Task: estimate the r²SCAN+rVV10 result for orthorhombic CsK2CuS2 [Pnnm, orthorhombic].
Answer: me* along a 0.42 m_e, electron effective mass along [010] 0.52 m_e and effective electron mass in the c direction 0.68 m_e

Task: estimate the r²SCAN result for Ti3SiN2 [P63/mmc] (remark: metallic, and in good metals electrons carry most of the heat).
Answer: electronic heat conductivity λe at room temperature by the Wiedemann–Franz–Lorenz law 14 W/mK, B/G 1.59, speed of sound (longitudinal) 9.08 km/s, transverse acoustic velocity 5.31 km/s, mean acoustic wave velocity 5.88 km/s, Debye temperature θD 781 K and minimum lattice contribution to the thermal conductivity 2.2 W/mK

Q: What does r²SCAN shifted to the HSE06 gap give for tetragonal K2SnCl2F4 [I4/mmm, tetragonal]?
A: The refractive index n (λ → ∞) is 1.47, the clamped-ion dielectric permittivity ε(∞) is 2.18, the real refractive index (589 nm) is 1.49, the optical anisotropy Δn in the long-wavelength limit is 0.068, the double refraction for 589 nm light is 0.074 and the Abbe number Vd is 57.

Q: What does r²SCAN shifted to the HSE06 gap + spin-orbit coupling give for monoclinic Rb2UO2Cl4 [C2/m, monoclinic]?
A: The refractive index (589 nm, 42° from c) is 1.73, the real part of the refractive index at 589 nm with the electric field 31° off the a axis is 1.75 and the index of refraction along b at a wavelength of 589 nm is 1.77.